First-principles data

SrF$_2$ (strontium fluoride) (space group #225), fluorite-type structure, in tension along [110], other stresses relaxed / r2SCAN / transverse strain ε$_⊥$ orthogonal to [001] and the load under an applied tensile strain of 1% -0.4 % / transverse strain ε$_⊥$ orthogonal to [001] and the load under an applied tensile strain of 2.5% -0.9 % / transverse strain ε$_⊥$ orthogonal to [001] and the load under an applied tensile strain of 5% -1.7 % / transverse strain ε$_⊥$ orthogonal to [001] and the load under an applied tensile strain of 7.5% -2.5 % / transverse strain ε$_⊥$ orthogonal to [001] and the load under an applied tensile strain of 10% -3.1 % / transverse strain ε$_⊥$ orthogonal to [001] and the load under an applied tensile strain of 12.5% -3.7 %
bare anatase-phase TiO$_2$ (101) substrate, C atom (bonded to H and 2 C, and to Ti of the surface; one of 2 alike) of intact adsorbed MgCp2, coverage 0.86 per nm² / HSE06 ΔSCF on r2SCAN+rVV10 geometries (remark: its lab check passed, but had no case like this; partly dissociated, with a bond stretched by over 18%) / C 1s core ionization energy (relative to the vacuum level of the surface with no adsorbate, calibrated using one experimental peak) 288.69 eV